Calculated properties

* Si (Fd$\bar{3}$m, No. 227), interstitial Ag at the 90° Shockley partial, Burgers vector 1/6⟨112⟩, line along ⟨110⟩, glide plane (111), core structure: glide set, with the double-period reconstruction, one defect per 15.4 Å of line: r²SCAN (remark: this method missed its lab check) E$_{b}$ to the dislocation (q = +1, E$_{b}$ > 0 attractive) 1.01 eV